DFT results

## SrTi(BO3)2 (space group R-3)
DFT-r2SCAN results
clamped-ion permittivity ε∞ computed with the r2SCAN functional: 3.72

## CoRu3Sb9Te3 (space group R3)
DFT-r2SCAN results
elastic shear modulus: 64 GPa
Young's modulus E: 156 GPa